Task: estimate the GFN1-xTB (tight binding) result for In3Ga2ScN6 [No. 25].
Answer: ΔH_mix relative to Ga5ScN6 (Pmm2) and In5ScN6 (Pmm2) -149.1 meV atom⁻¹